{"compound": "model structure 2 for Si3N4 capped with SiO2", "system": "N dangling bond (backed by two Si) (charge +1; 1.1 Å into the amorphous Si3N4 from the interface; nearest its centre are N at 0.0 Å, N at 1.7 Å and Si at 1.7 Å) in a stack", "method": "PBEsol on HSE06 geometries", "remark": "atoms' shifts narrowly missed their lab check; one small model of the interface", "defect-induced initial-state N 1s CLS of a single atom at 0.0 Å from the centre of the defect [eV]": 2.78, "defect-induced initial-state N 1s CLS of a single atom at 1.7 Å from the centre of the defect [eV]": 3.92, "mean initial-state Si 2p core-electron binding energy shift (ΔCEBE) induced by the defect on 2 atoms lying 1.7 Å from its centre [eV]": 1.62, "defect-induced initial-state N 1s CLS of a single atom at 3.0 Å from the centre of the defect [eV]": 1.02, "defect-induced N 1s core-level binding energy shift (initial-state approximation, single atom at 3.1 Å from the defect centre, 3rd highest in value of 3 groups there) [eV]": 0.92, "change in N 1s binding energy on introducing the defect (initial-state model, single-atom value, 2nd highest among 3 kinds of site 3.1 Å from the defect centre) [eV]": 1.15}
{"compound": "Si3N4 on polar Al0.25Ga0.75N surfaces", "system": "N dangling bond (backed by two Si) (charge +1; 3.5 Å into the amorphous Si3N4 from the interface at the metal face (0001) of Al0.25Ga0.75N; nearest its centre are N at 0.0 Å, N at 1.6 Å and Si at 1.7 Å) in a stack", "method": "PBEsol on HSE06 geometries", "remark": "atoms' shifts narrowly missed their lab check; one small model of the interface", "initial-state N 1s core-level shift (CLS) in binding energy due to the defect for a single atom at 2.9 Å from its centre (lower in value of 2 inequivalent sites there) [eV]": 0.17, "initial-state ΔBE(N 1s) due to the defect (single atom, higher ΔBE of 2 site types 2.9 Å from defect center) [eV]": 0.50, "defect-induced initial-state Si 2p CLS of a single atom at 3.0 Å from the centre of the defect [eV]": 0.78, "defect-induced N 1s core-level binding energy shift (initial-state approximation, single atom at 3.0 Å from the defect centre, 3rd highest in value of 3 groups there) [eV]": 0.34, "change in N 1s binding energy on introducing the defect (initial-state model, single-atom value, 2nd highest among 3 kinds of site 3.0 Å from the defect centre) [eV]": 0.46, "defect-induced chemical shift of the nitrogen 1s binding energy (initial state, one atom, highest value among 3 environments at 3.0 Å from the defect centre) [eV]": 0.68}
{"compound": "monoclinic HfO2(010) between TiN(001) electrodes", "system": "interstitial O (2.1 Å into the monoclinic HfO2(010) from the electrode's outer plane; nearest its centre are O at 0.0 Å, Hf at 2.1 Å and Hf at 2.2 Å) in a stack", "method": "PBEsol on r2SCAN geometries", "remark": "atoms' shifts narrowly missed their lab check; one small model of the interface; the stack has a lower, rebuilt form; includes a wider rearrangement of the stack; atoms move off their sites", "defect-induced initial-state N 1s CLS of a single atom at 3.1 Å from the centre of the defect [eV]": -0.38, "initial-state O 1s core-level shift (CLS) in binding energy due to the defect for a single atom at 3.2 Å from its centre (lower in value of 2 inequivalent sites there) [eV]": -0.47, "initial-state ΔBE(O 1s) due to the defect (single atom, higher ΔBE of 2 site types 3.2 Å from defect center) [eV]": 0.01, "defect-induced initial-state O 1s CLS of a single atom at 3.5 Å from the centre of the defect [eV]": -0.12}
{"compound": "O-enriched TiN(001)/monoclinic ZrO2(010)/TiN(001) heterostructure (O excess of 5.5 nm⁻²)", "system": "interstitial N (0.7 Å outside the electrode's outer plane; nearest its centre are N at 0.0 Å, N at 1.4 Å and Ti at 2.0 Å) in a stack", "method": "PBEsol on r2SCAN geometries", "remark": "atoms' shifts narrowly missed their lab check; one small model of the interface; includes a wider rearrangement of the stack", "defect-induced initial-state N 1s CLS of a single atom at 2.7 Å from the centre of the defect [eV]": -0.22, "initial-state Ti 2p core-level shift (CLS) in binding energy due to the defect for a single atom at 2.9 Å from its centre (lower in value of 2 inequivalent sites there) [eV]": -0.34, "initial-state ΔBE(Ti 2p) due to the defect (single atom, higher ΔBE of 2 site types 2.9 Å from defect center) [eV]": -0.12, "defect-induced initial-state O 1s CLS of a single atom at 2.9 Å from the centre of the defect [eV]": -0.04, "defect-induced initial-state Ti 2p CLS of a single atom at 3.0 Å from the centre of the defect [eV]": -0.01, "initial-state N 1s core-level shift (CLS) in binding energy due to the defect for a single atom at 3.2 Å from its centre (lower in value of 2 inequivalent sites there) [eV]": -0.34}
{"compound": "SiO2 on polar GaN surfaces", "system": "interstitial H (charge +1; 5.2 Å into the GaN from the interface at the N face (000-1) of GaN; nearest its centre are H at 0.0 Å, N at 1.0 Å and Ga at 2.0 Å) in a stack", "method": "PBEsol on HSE06 geometries", "remark": "atoms' shifts narrowly missed their lab check; one small model of the interface", "defect-induced initial-state N 1s CLS of a single atom at 1.0 Å from the centre of the defect [eV]": 0.65, "defect-induced initial-state Ga 2p CLS of a single atom at 2.0 Å from the centre of the defect [eV]": 1.01, "mean initial-state Ga 2p core-electron binding energy shift (ΔCEBE) induced by the defect on 3 atoms lying 2.4 Å from its centre [eV]": 0.33, "defect-induced initial-state N 1s CLS of a single atom at 2.6 Å from the centre of the defect [eV]": 0.52, "mean initial-state N 1s core-electron binding energy shift (ΔCEBE) induced by the defect on 2 atoms lying 2.7 Å from its centre [eV]": 0.47, "mean initial-state N 1s core-electron binding energy shift (ΔCEBE) induced by the defect on 2 atoms lying 3.2 Å from its centre [eV]": 0.29}